Computed values

Within r2SCAN on HSE06 geometries, the V_O-V_O associate in A-lanthanum sesquioxide (charge -3, spin 3/2, on the O site with 4 La at a mean 2.39 Å and the O site with 4 La at a mean 2.39 Å, about C2h symmetry, nucleus: O with 4 La at 2.34 to 2.44 Å, 4.65 Å from the atom with the most spin, mean of 4 alike) (remark: the ground state is unsure; in a test radical the isotropic part was over 25% off the all-electron value) is found to have a ¹⁷O Fermi contact term of -0.71 MHz and a uniaxial hyperfine constant b of the oxygen-17 nucleus (A∥ = a + 2b) of -0.55 MHz.
The band of the Hf-O stretch of OH bonded to Hf (mixed with the bend of OH bonded to Hf; the 2nd highest in wavenumber of 3 such; one mode per cell) at the reacting site before the step Hf-O-H* + HfCl4 → Hf-O-HfCl3* + HCl (earlier: HfCl4 binds at O-H and loses Cl as HCl, then H2O replaces the grafted group's Cl with OH, releasing HCl (three times)) on α-cristobalite SiO2(101) with 4.9 single silanols per nm² (1.6 nm² cell) was studied in r2SCAN+rVV10 (remark: such values missed their lab check in r2SCAN+rVV10; less sure, as it couples to atoms that were held), where its harmonic wavenumber equals 617 1/cm.
Within r2SCAN+rVV10, the reaction [S]* + Ru(EtCp)2 → EtCp* + [S]Ru(EtCp)* (Ru(EtCp)2 = bis(ethylcyclopentadienyl)ruthenium) at a full inhibitor layer of butanethiol (bound by BuSH → C4H9* + S* + ½ H2; 2.7 per nm²) on clean (110) surface of tungsten (1.48 nm² supercell) (remark: an unconfirmed saddle) is found to have a Bader atomic charge of the W atom taking part in the reaction, at the transition state of 0.11 e, a Bader atomic charge of the S atom taking part in the reaction, at the transition state of -0.93 e and a Bader atomic charge of the Ru atom taking part in the reaction, at the transition state of 0.64 e.
An In atom (neighbours O at 2.07, 2.09, 2.11, 2.17 and 2.17 Å; nearest metal Zn at 3.08 Å; 2.55 Å from the defect) at interstitial H (charge 0; as H on metal; nearest metals Zn at 1.7 Å, Zn at 2.0 Å, Zn at 2.5 Å, In at 2.6 Å and Zn at 3.0 Å) in amorphous 5:1:6 indium-gallium-zinc oxide was studied in HSE06 on r2SCAN geometries (remark: a learned potential made the glass; the structure isn't a minimum in HSE06; this form is never the stable one in HSE06), where its atomic s spin population ρ_s in the PAW sphere equals -0.002 electrons, its spin-up minus spin-down p occupancy of the atom's PAW sphere equals -0.003 electrons and its d contribution to the atomic spin moment inside the PAW sphere equals 0.001 electrons.
Within DFT-r2SCAN, B on Ga's site next to O on N's site in wurtzite GaN [P63mc] (charge +1, atom: O with 3 Ga at 1.92 to 1.93 Å, part of the defect) is found to have a ground-state q_Bader(O) of -1.30 e.
Within transition-state theory on rev-vdW-DF2//r2SCAN+rVV10 (no better than guessing on published processes), the initial uptake of tricarbonyl(cycloheptatriene)molybdenum after the inhibitor (dimethylamino)trimethylsilane (100 Pa; a full layer wherever it stays) on pristine Mo(110) compared to a-SiO2 with a surface OH density of 4.1 per nm² (precursor supplied at 10 Pa) (remark: this method missed its lab check on sticking probabilities; first steps on ideal surfaces, not a film's selectivity; one patch of a glass that a learned potential made; the slab has a lower form; this approach missed its lab check on selectivity; uptake on Mo(110) is rough; uptake on SiO2 is rough) is found to have an orders of magnitude by which uptake on Mo(110) is faster than on SiO2 at 150 °C of 18.3 and an orders of magnitude by which uptake on Mo(110) is faster than on SiO2 at 250 °C of 14.3.
Within HSE06 on r2SCAN+rVV10 geometries, the antipolar Pbca phase of Hf0.5Zr0.5O2 with 37.5% Sn substitution on the cation sublattice (zero pressure, one Sn12Hf10Zr10O64 SQS) (remark: not checked against measurements; the monoclinic phase is strongly distorted) is found to have a relative energy with respect to the monoclinic phase of 104.6 meV per formula unit.
Within DFT-r2SCAN, Ti at the coincidence interface of Mo(110) with β-Si3N4(0001) (one solute atom per 1.05 nm², matched at 15:2 surface cells, rotated by 19.5°, Si3N4 strained by 3.6% and 1.5%) (remark: this method missed its lab check; an idealized interface, with no sites tried inside the Si3N4; includes a transfer of charge that parted faces wouldn't have) is found to have a Rice-Wang embrittlement energy per solute atom, signed negative for embrittlers and positive for cohesion enhancers, solute ending up on the Si3N4 fracture surface of -0.03 eV and a change in Griffith work of interfacial separation due to the solute, per unit area, solute on the Si3N4 free surface after cleavage of 0.00 J m-2.